Simulation summary

the reaction SiBr2Cl2* → SiBr2Cl* + Cl* on Si-terminated TaSi2(10-12) | rev-vdW-DF2 | Si-Cl bond length in the transition state (breaking bond) 2.26 Å | imaginary frequency of the transition state (magnitude, rigid slab) 86 cm-1 | Q<sub>ads</sub>^TS (Bader, net) -0.34 e | ZPE difference between transition state and initial state -0.03 eV
Al/1T-HfS<sub>2</sub> monolayer with one upper-face S monovacancy (one Al atom, no substrate) | r2SCAN+rVV10 (remark: not checked against measurements) | penetration barrier from above, relative to the landing site 2.28 eV | penetration barrier from below, relative to the landing site 1.67 eV
rutile TiO2, (111) film at -2% biaxial strain, space group C2/m, the ideal rutile cell's axes a ≤ b, single domain at 0 K and fixed strain | LDA (remark: the same calculation in r2SCAN+rVV10 missed its lab check; functionals disagree on whether it's polar; undoped rutile TiO2 comes out much too soft) | avg. static dielectric constant κ 234 | static out-of-plane permittivity 439 | static ε<sub>r</sub> (E ∥ a) 216 | total (electronic + ionic) dielectric constant along b 216 | c-axis static dielectric constant 269
the gas-phase dissociative ionization e⁻ + Ta(SH)5 → Ta(SH)4⁺ + SH + 2 e⁻ | r2SCAN-D4//ωB97X-D3(BJ) (remark: not checked against measurements) | thermochemical reaction threshold ΔE(0 K) 9.31 eV
amorphous indium-zinc oxide (2:1 In:Zn), O atom (neighbours Zn at 1.98 Å (which has 3 O), Zn at 2.09 Å (5 O), In at 2.20 Å (6 O), In at 2.23 Å (5 O); 2.45 Å from the defect) at an O vacancy (charge 0; the missing O was bonded to 3 In and 1 Zn; nearest metals In at 1.7 Å, Zn at 1.8 Å, In at 2.2 Å, In at 3.0 Å and In at 3.3 Å) | HSE06 on r2SCAN geometries (remark: such values missed their lab check; a learned potential made the glass; it may ionize in a larger cell; the sign means little, as η is near 1) | ¹⁷O QCC (C_Q) 3.61 MHz | quadrupolar asymmetry parameter η<sub>Q</sub> 0.93
zinc oxide, P<sub>Zn</sub>, q = +3 | r2SCAN + T-matrix (remark: not checked against measurements; the defect's scattering is probably a little low; a weak resonance can come from the cell's size) | resonant frequency of phonon–defect scattering 2.0 THz
bare W(110) surface, reaction MoOF4 → MoF4* + O* at a full inhibitor layer of aniline (bound by aniline → C6H6N* + ½ H2; 2.0 per nm²), 1.48 nm² supercell, gas pressure 10 Pa | transition-state theory on r2SCAN+rVV10 (remark: not checked against measurements; with estimated vibrations) | Arrhenius E<sub>a</sub> of the reaction from the adsorbed state at 400 °C 0.04 eV | base-10 logarithm of the Arrhenius A factor for reaction from the adsorbed precursor state in s⁻¹ at 400 °C 13.2 | log10 of the rate constant from the adsorbed state in s⁻¹ at 400 °C 13.0 | log10 of the backward rate constant (s⁻¹) at 400 °C 7.5 | log10 of the reaction probability at 400 °C 0.0
gas-phase ion-pair formation e⁻ + SiH2(NHtBu)2 → SiH2(NHtBu)⁻ + NHtBu⁺ (rearranged) + e⁻ | PBE0-D3(BJ)//ωB97X-D3(BJ) (remark: not checked against measurements) | thermochemical reaction threshold ΔE(0 K) 8.04 eV
H<sub>2</sub>SO<sub>4</sub>-assisted hydrolysis of the Si–N bond in the silicon nitride cluster model Si(OH)<sub>3</sub>-N(SiH<sub>3</sub>)<sub>2</sub> in aqueous solution, with 3 extra water molecules treated explicitly, 1 mol L⁻¹ preassembled etchant, via an associative pathway | ωB97M-V/C-PCM//B3LYP-D4 (remark: this method missed its lab check; the change with temperature is unreliable; ωB97M-V's Si-N barriers are far below those from measured etch rates) | log10(k<sub>Eyring</sub>/s⁻¹) per bond at 80 °C with 1 mol/L pre-associated etchant 4.0 | log10(k<sub>Eyring</sub>/s⁻¹) per bond at 160 °C with 1 mol/L pre-associated etchant 3.5
amorphous In-Ga-Zn oxide (In:Ga:Zn = 1:3:6), O atom (bonded to 3 Ga and 1 Zn; 2.97 Å from the defect) at an O vacancy (charge 0; the missing O was bonded to 1 Ga and 3 Zn; nearest metals Ga at 1.6 Å, Zn at 1.6 Å, Zn at 1.9 Å, Zn at 2.5 Å and Zn at 3.3 Å) | HSE06 on r2SCAN geometries (remark: such values missed their lab check; a learned potential made the glass) | ¹⁷O QCC (C_Q) -2.34 MHz
pentamolybdenum trisilicide (No. 140), Si<sub>Mo</sub>, on the 16-fold Wyckoff site (m..) | RPBE + dilute-defect thermodynamics with r2SCAN vibrations (remark: not checked against measurements) | log10 c<sub>eq</sub> (per lattice site) at 400 °C, stoichiometric composition -14.1 | log10 of the equilibrium defect site fraction (per lattice site) at 400 °C, 0.2 at.% Mo excess -19.4 | log10 of the equilibrium defect site fraction (per lattice site) at 400 °C, 0.2 at.% Si excess -7.7
non-crystalline In–Ga–Zn oxide with [In]:[Ga]:[Zn] = 4:2:3, In atom (bonded to 6 O; 2.72 Å from the defect) at an O vacancy holding one H (charge -1; as H on metal; the missing O was bonded to 1 In, 1 Ga and 2 Zn; nearest metals In at 1.4 Å, In at 2.1 Å, In at 2.1 Å, Zn at 3.0 Å and Ga at 3.4 Å) | HSE06 on r2SCAN geometries (remark: such values missed their lab check, which had only other elements; a learned potential made the glass; metals trap two of the electrons, and in HSE06 such forms are almost never as stable as charge +1; the sign means little, as η is near 1) | ¹¹⁵In NQCC (C_Q) -148 MHz
Si<sub>22</sub>C<sub>22</sub>O<sub>33</sub>H<sub>66</sub> supercell representing low-k OSG (SiCOH) with one terminal methyl per Si, reaction Si-CH3 + HCl → Si-Cl + CH4 of one molecule with one Si-CH3 bond, molecule alongside but not yet reacted, at one 1.85 Å bond between the attacked Si (bonded to 2 O, 2 C) and the leaving C (bonded to 3 H, 1 Si, at 111°, 111° and 113° to the bond), selected for its low transition state | r2SCAN+rVV10 (remark: the glass is a bond-switching model) | distance between the attacked Si and the leaving C 1.85 Å | separation between the Si under attack and the incoming molecule's Cl 4.21 Å | distance between the Cl of the molecule and the transferred H 1.30 Å | distance between the leaving-group carbon and the transferring hydrogen 3.06 Å
MoOCl<sub>3</sub> bound to the (001) face of β-Mo<sub>2</sub>N terminated by both molybdenum and nitrogen | rev-vdW-DF2 (remark: this method missed its lab check on binding energies) | harmonic-oscillator adsorption free energy at 10 Pa, 200 °C -4.05 eV | harmonic-oscillator adsorption free energy at 10 Pa, 300 °C -3.73 eV | harmonic-oscillator adsorption free energy at 10 Pa, 400 °C -3.41 eV
isolated neutral Cu–Ru diatomic system, lowest-energy electronic state found | scalar-relativistic r2SCAN | highest occupied molecular orbital energy at a separation of 1.3 Å -4.09 eV | highest occupied molecular orbital energy at a separation of 1.4 Å -4.16 eV | highest occupied molecular orbital energy at a separation of 1.5 Å -4.18 eV | highest occupied molecular orbital energy at a separation of 1.6 Å -3.97 eV | highest occupied molecular orbital energy at a separation of 1.8 Å -3.96 eV | highest occupied molecular orbital energy at a separation of 2 Å -4.00 eV
indium phosphide, Te<sub>P</sub> | r2SCAN+rVV10 | Bader charge of the Te atom in charge state +1 -0.65 e